HSE06 ΔSCF on r²SCAN geometries run on amorphous oxide with a metal composition of In:Ga:Zn = 1:1:4, Zn atom (neighbours O at 2.07, 2.10, 2.13 and 2.27 Å; H at 1.67 Å; nearest metal In at 2.80 Å; 1.67 Å from the defect) at an O vacancy with one H 4.2 Å away (charge -1; as H on metal; the missing O was bonded to 1 In and 3 Zn; the metals nearest to the vacant site are Ga at 1.5 Å, In at 1.8 Å, Zn at 2.5 Å, Zn at 2.6 Å and Zn at 3.3 Å) (remark: not checked against measurements; a learned potential made the glass; metals trap two of the electrons, and in HSE06 such forms are almost never as stable as charge +1; without the cell's charged background, about 0.2 eV higher per unit of positive charge) finished: core-level Zn 2p binding-energy shift (relative to its element's mean in the defect-free film) = 0.32 eV
HSE06 ΔSCF on r²SCAN geometries run on amorphous Ga-Zn oxide (Ga:Zn = 2:1), Zn atom (neighbours O at 1.92, 2.12, 2.23 and 2.32 Å; H at 1.66 Å; nearest metal Ga at 2.90 Å; 1.66 Å from the defect) at interstitial H (charge -1; as H on metal; nearest metals Zn at 1.7 Å, Ga at 1.7 Å, Ga at 3.2 Å, Ga at 3.3 Å and Ga at 3.4 Å) (remark: not checked against measurements; a learned potential made the glass; usually not the lowest form at this charge; includes a lasting rearrangement of the glass; without the cell's charged background, about 0.2 eV higher per unit of positive charge) finished: core-level Zn 2p binding-energy shift (relative to its element's mean in the defect-free film) = 0.44 eV
r²SCAN ΔSCF run on a-In-Zn-O (cation ratio In:Zn = 1:1), nearest metal to an H on metal at interstitial H (charge -1) (remark: not checked against measurements; a learned potential made the glass; without the cell's charged background, about 0.2 eV higher per unit of positive charge; some sites may ionize in a larger cell; some sites include a lasting rearrangement of the glass; most sites probably have a lower form) finished: core-level Zn 2p binding-energy shift (relative to its element's mean in the defect-free film, mean over 18 sites where that is Zn) = 0.03 eV, core-level Zn 2p binding-energy shift (relative to its element's mean in the defect-free film, lowest of 18 sites where that is Zn) = -0.42 eV, core-level Zn 2p binding-energy shift (relative to its element's mean in the defect-free film, highest of 18 sites where that is Zn) = 0.43 eV, core-level Zn 2p binding-energy shift (relative to its element's mean in the defect-free film, mean over the 14 sites where it's bonded to 3 O and 1 H) = 0.07 eV, core-level Zn 2p binding-energy shift (relative to its element's mean in the defect-free film, mean over the 4 sites where it's bonded to 4 O and 1 H) = -0.11 eV
r²SCAN ΔSCF run on non-crystalline InGaZnO4, Zn atom (neighbours O at 1.92, 1.95 and 2.16 Å; H at 1.58 Å; nearest metal Ga at 2.84 Å; 1.58 Å from the defect) at an O vacancy holding one H (charge -1; as H on metal; the missing O was bonded to 2 Ga and 1 Zn; nearest metals Ga at 1.5 Å, Ga at 1.5 Å, Zn at 2.0 Å, Zn at 3.8 Å and In at 3.8 Å) (remark: not checked against measurements; a learned potential made the glass; metals trap two of the electrons, and in HSE06 such forms are almost never as stable as charge +1; without the cell's charged background, about 0.2 eV higher per unit of positive charge) finished: core-level Zn 2p binding-energy shift (relative to its element's mean in the defect-free film) = 0.10 eV
r²SCAN ΔSCF run on a-In-Zn-O (cation ratio In:Zn = 1:5), Zn atom (with a share of the trapped electrons; neighbours O at 1.95, 2.02 and 2.02 Å; nearest metal In at 2.55 Å; 4.16 Å from the defect) at interstitial H (charge -1; as a hydroxyl; nearest metals Zn at 2.4 Å, Zn at 2.4 Å, Zn at 2.7 Å, Zn at 2.7 Å and Zn at 3.0 Å) (remark: not checked against measurements; a learned potential made the glass; it may ionize in a larger cell; metals trap two of the electrons, and in HSE06 such forms are almost never as stable as charge +1; includes a lasting rearrangement of the glass; without the cell's charged background, about 0.2 eV higher per unit of positive charge) finished: core-level Zn 2p binding-energy shift (relative to its element's mean in the defect-free film) = -0.14 eV
r²SCAN ΔSCF run on a-Ga-Zn-O (cation ratio Ga:Zn = 1:5), Zn atom (neighbours O at 1.94, 1.95 and 2.01 Å; H at 1.61 Å; nearest metal Zn at 2.93 Å; 1.61 Å from the defect) at interstitial H (charge -1; as H on metal; nearest metals Zn at 1.6 Å, Ga at 1.7 Å, Ga at 3.1 Å, Zn at 3.2 Å and Zn at 3.4 Å) (remark: not checked against measurements; a learned potential made the glass; usually not the lowest form at this charge; without the cell's charged background, about 0.2 eV higher per unit of positive charge) finished: core-level Zn 2p binding-energy shift (relative to its element's mean in the defect-free film) = 0.04 eV
r²SCAN ΔSCF run on zinc-blende ZnSe in F-43m, Li on Zn's site next to a vacancy of Se, charge +1, atom: Zn with 3 Se at 2.37 to 2.38 Å, 3.1 Å from the defect (remark: such values missed their lab check, which had only other elements) finished: core-level Zn 2p binding-energy shift (relative to the perfect crystal) = 0.94 eV, initial-state part of the Zn 2p shift (relative to the perfect crystal) = 0.90 eV, final-state (screening) part of the Zn 2p shift (relative to the perfect crystal) = 0.04 eV
r²SCAN ΔSCF run on a-In-Zn-O (cation ratio In:Zn = 1:2), Zn atom (neighbours O at 1.98, 1.99 and 2.01 Å; H at 1.76 Å; nearest metal Zn at 2.96 Å; 1.76 Å from the defect) at an O vacancy holding two H (charge +2; as one H on metal and a hydroxyl; the missing O was bonded to 1 In and 3 Zn; nearest metals Zn at 1.9 Å, Zn at 2.0 Å, In at 2.2 Å, Zn at 2.2 Å and Zn at 2.8 Å) (remark: not checked against measurements; a learned potential made the glass; without the cell's charged background, about 0.2 eV higher per unit of positive charge) finished: core-level Zn 2p binding-energy shift (relative to its element's mean in the defect-free film) = 0.56 eV
HSE06 ΔSCF run on amorphous Al2O3 film on amorphous In3GaZn2O8, Zn atom (bonded to 3 O at 1.88 to 1.92 Å; 5.3 Å from the defect's centre; 1.6 Å into the amorphous In3GaZn2O8 from the interface) at an In vacancy with added H (charge +1; spin moment 1 μB; 1.6 Å into the amorphous In3GaZn2O8 from the interface) in a stack (remark: atoms' shifts narrowly missed their lab check; one small model of the interface; the mean of any spin-split line; the passivant doesn't stay bonded at the defect) finished: core-level Zn 2p binding-energy shift (relative to the same atom without the defect) = 0.71 eV
LAK ΔSCF on r²SCAN geometries run on amorphous oxide with a metal composition of In:Ga:Zn = 1:3:2, Zn atom (neighbours O at 1.87, 1.89 and 1.90 Å; nearest metal Zn at 2.78 Å; 2.33 Å from the defect) at an O vacancy (charge +2; the missing O was bonded to 1 In, 1 Ga and 2 Zn; nearest metals Ga at 1.9 Å, Zn at 2.3 Å, Zn at 2.3 Å, In at 2.8 Å and Zn at 3.4 Å) (remark: not checked against measurements; a learned potential made the glass; without the cell's charged background, about 0.2 eV higher per unit of positive charge) finished: core-level Zn 2p binding-energy shift (relative to its element's mean in the defect-free film) = 0.61 eV
HSE06 ΔSCF on r²SCAN geometries run on amorphous oxide with a metal composition of In:Ga:Zn = 2:1:1, nearest metal to an H on metal at an O vacancy holding one H (charge -1; with two electrons trapped on metals) (remark: not checked against measurements; a learned potential made the glass; without the cell's charged background, about 0.2 eV higher per unit of positive charge; most sites may ionize in a larger cell; some sites include a lasting rearrangement of the glass; most sites are probably less stable than at charge +1) finished: core-level Zn 2p binding-energy shift (relative to its element's mean in the defect-free film, lowest of 13 sites where that is Zn) = -0.53 eV, core-level Zn 2p binding-energy shift (relative to its element's mean in the defect-free film, highest of 13 sites where that is Zn) = 0.39 eV, core-level Zn 2p binding-energy shift (relative to its element's mean in the defect-free film, mean over the 9 sites where it's bonded to 3 O and 1 H) = 0.10 eV, core-level Zn 2p binding-energy shift (relative to its element's mean in the defect-free film, mean over the 4 sites where it's bonded to 4 O and 1 H) = -0.26 eV
HSE06 ΔSCF on r²SCAN geometries run on amorphous In-Ga-Zn oxide (In:Ga:Zn = 1:4:1), Zn atom (with a share of the trapped electrons; neighbours O at 1.90, 1.96 and 2.10 Å; nearest metal In at 2.61 Å; 3.37 Å from the defect) at interstitial H (charge -1; as a hydroxyl; nearest metals Ga at 2.2 Å, Ga at 2.7 Å, Ga at 2.7 Å, Ga at 2.8 Å and In at 3.0 Å) (remark: not checked against measurements; a learned potential made the glass; metals trap two of the electrons, and in HSE06 such forms are almost never as stable as charge +1; includes a lasting rearrangement of the glass; without the cell's charged background, about 0.2 eV higher per unit of positive charge) finished: core-level Zn 2p binding-energy shift (relative to its element's mean in the defect-free film) = -0.44 eV
HSE06 ΔSCF on r²SCAN geometries run on a-Ga-Zn-O (cation ratio Ga:Zn = 1:2), Zn atom (neighbours O at 1.87, 1.88 and 1.99 Å; nearest metal Zn at 2.84 Å; 2.83 Å from the defect) at an O vacancy (charge +2; the missing O was bonded to 2 Ga and 1 Zn; nearest metals Zn at 2.8 Å, Ga at 2.9 Å, Ga at 3.0 Å, Zn at 3.0 Å and Ga at 3.3 Å) (remark: not checked against measurements; a learned potential made the glass; includes a lasting rearrangement of the glass; without the cell's charged background, about 0.2 eV higher per unit of positive charge) finished: core-level Zn 2p binding-energy shift (relative to its element's mean in the defect-free film) = 0.76 eV
PBEsol ΔSCF on HSE06 geometries run on amorphous SiO2 on amorphous InGaZnO4, Zn atom (bonded to 4 O at 1.93 to 2.18 Å; 5.1 Å from the defect's centre; 2.1 Å into the amorphous SiO2 from the interface) at an O vacancy with added H (charge +3; 3.0 Å into the amorphous InGaZnO4 from the interface) in a stack (remark: atoms' shifts narrowly missed their lab check; one small model of the interface; includes a wider rearrangement of the stack; an unsure alignment; atoms move off their sites; the passivant doesn't stay bonded at the defect; a final state kept from drawing electrons into an empty level) finished: core-level Zn 2p binding-energy shift (relative to the same atom without the defect) = 2.44 eV, initial-state part of the Zn 2p shift (relative to the same atom without the defect) = 2.15 eV, final-state (screening) part of the Zn 2p shift (relative to the same atom without the defect) = 0.29 eV
r²SCAN ΔSCF run on amorphous oxide with a metal composition of In:Ga:Zn = 4:1:1, Zn atom (neighbours O at 1.86, 1.91, 2.01 and 2.17 Å; nearest metal In at 3.10 Å; 3.87 Å from the defect) at interstitial H (charge +1; as a hydroxyl; nearest metals Ga at 2.7 Å, Ga at 2.7 Å, In at 2.8 Å, In at 2.8 Å and In at 3.0 Å) (remark: not checked against measurements; a learned potential made the glass; without the cell's charged background, about 0.2 eV higher per unit of positive charge) finished: core-level Zn 2p binding-energy shift (relative to its element's mean in the defect-free film) = -0.47 eV
r²SCAN ΔSCF run on a-In-Zn-O (cation ratio In:Zn = 1:3), Zn atom (with a share of the trapped electrons; neighbours O at 1.92, 1.99 and 2.13 Å; nearest metal Zn at 2.39 Å; 1.83 Å from the defect) at an O vacancy with one H 3.9 Å away (charge -1; as H on metal; the missing O was bonded to 1 In and 3 Zn; the metals nearest to the vacant site are Zn at 1.5 Å, Zn at 1.7 Å, Zn at 1.8 Å, Zn at 2.6 Å and Zn at 2.9 Å) (remark: not checked against measurements; a learned potential made the glass; metals trap two of the electrons, and in HSE06 such forms are almost never as stable as charge +1; without the cell's charged background, about 0.2 eV higher per unit of positive charge) finished: core-level Zn 2p binding-energy shift (relative to its element's mean in the defect-free film) = 0.30 eV
LAK ΔSCF on r²SCAN geometries run on amorphous oxide with a metal composition of In:Ga:Zn = 1:1:2, Zn atom (neighbours O at 1.92, 1.97, 2.00 and 2.21 Å; nearest metal Zn at 2.91 Å; 2.33 Å from the defect) at interstitial H (charge +1; as a hydroxyl; nearest metals Zn at 2.3 Å, Zn at 2.4 Å, Ga at 2.8 Å, Zn at 3.1 Å and Ga at 3.2 Å) (remark: not checked against measurements; a learned potential made the glass; without the cell's charged background, about 0.2 eV higher per unit of positive charge) finished: core-level Zn 2p binding-energy shift (relative to its element's mean in the defect-free film) = 0.57 eV
r²SCAN ΔSCF run on amorphous In-Ga-Zn oxide (In:Ga:Zn = 2:1:3), Zn atom (neighbours O at 1.88, 1.99, 2.00 and 2.03 Å; nearest metal Zn at 2.76 Å), defect-free, quenched sample 5 (remark: not checked against measurements; a learned potential made the glass) finished: core-level Zn 2p binding-energy shift (relative to its element's mean in the defect-free film) = -0.20 eV
HSE06 ΔSCF run on amorphous HfO2 film on amorphous In3GaZn2O8, Zn atom (bonded to 3 O at 2.01 to 2.15 Å and 1 In at 2.65 Å; 1.7 Å from the defect's centre; 0.1 Å into the amorphous In3GaZn2O8 from the interface) at an O vacancy (charge 0; 0.4 Å into the amorphous HfO2 from the interface) in a stack (remark: atoms' shifts narrowly missed their lab check; one small model of the interface) finished: core-level Zn 2p binding-energy shift (relative to the mean line inside the amorphous In3GaZn2O8 without the defect) = -0.11 eV
HSE06 ΔSCF on r²SCAN geometries run on amorphous oxide with a metal composition of In:Ga:Zn = 1:2:1, Zn atom (neighbours O at 1.93, 1.93, 2.07, 2.09 and 2.26 Å; nearest metal Ga at 2.93 Å; 2.7 Å from the defect) at interstitial H (charge +1; as a hydroxyl; nearest metals In at 2.6 Å, Zn at 2.7 Å, In at 2.8 Å, Zn at 2.9 Å and In at 3.0 Å) (remark: not checked against measurements; a learned potential made the glass; without the cell's charged background, about 0.2 eV higher per unit of positive charge) finished: core-level Zn 2p binding-energy shift (relative to its element's mean in the defect-free film) = -0.09 eV
LAK ΔSCF on r²SCAN geometries run on amorphous oxide with a metal composition of In:Ga:Zn = 2:1:2, Zn atom (with a share of the trapped electrons; neighbours O at 1.95, 2.01 and 2.07 Å; nearest metal Ga at 2.41 Å; 1.89 Å from the defect) at an O vacancy holding one H (charge -1; as H on metal; the missing O was bonded to 1 In, 1 Ga and 1 Zn; nearest metals Ga at 1.8 Å, Zn at 1.9 Å, Zn at 2.5 Å, In at 2.7 Å and Ga at 3.6 Å) (remark: not checked against measurements; a learned potential made the glass; it may ionize in a larger cell; metals trap two of the electrons, and in HSE06 such forms are almost never as stable as charge +1; without the cell's charged background, about 0.2 eV higher per unit of positive charge) finished: core-level Zn 2p binding-energy shift (relative to its element's mean in the defect-free film) = -0.50 eV
HSE06 ΔSCF on r²SCAN geometries run on amorphous oxide with a metal composition of In:Ga:Zn = 1:3:6, Zn atom (neighbours O at 1.90, 1.98, 2.03 and 2.04 Å; nearest metal Zn at 2.69 Å), defect-free quenched configuration #7 (remark: not checked against measurements; a learned potential made the glass) finished: core-level Zn 2p binding-energy shift (relative to its element's mean in the defect-free film) = 0.45 eV
HSE06 ΔSCF on r²SCAN geometries run on amorphous oxide with a metal composition of In:Ga:Zn = 10:1:1, Zn atom (neighbours O at 1.92, 2.04 and 2.07 Å; H at 1.65 Å; nearest metal Zn at 3.22 Å; 1.65 Å from the defect) at an O vacancy holding one H (charge -1; as H on metal; the missing O was bonded to 3 In and 1 Zn; nearest metals In at 2.1 Å, In at 2.1 Å, Zn at 2.2 Å, In at 2.6 Å and Zn at 3.7 Å) (remark: not checked against measurements; a learned potential made the glass; it may ionize in a larger cell; metals trap two of the electrons, and in HSE06 such forms are almost never as stable as charge +1; without the cell's charged background, about 0.2 eV higher per unit of positive charge) finished: core-level Zn 2p binding-energy shift (relative to its element's mean in the defect-free film) = 0.13 eV
HSE06 ΔSCF on r²SCAN geometries run on a-In-Zn-O (cation ratio In:Zn = 5:1), metal atom (of those within 4 Å) whose 1s level changes most at an O vacancy (charge +2) (remark: not checked against measurements; a learned potential made the glass; without the cell's charged background, about 0.2 eV higher per unit of positive charge; some sites include a lasting rearrangement of the glass) finished: core-level Zn 2p binding-energy shift (relative to its element's mean in the defect-free film, mean over 6 sites where that is Zn) = 0.68 eV, core-level Zn 2p binding-energy shift (relative to its element's mean in the defect-free film, lowest of 6 sites where that is Zn) = 0.45 eV, core-level Zn 2p binding-energy shift (relative to its element's mean in the defect-free film, highest of 6 sites where that is Zn) = 0.93 eV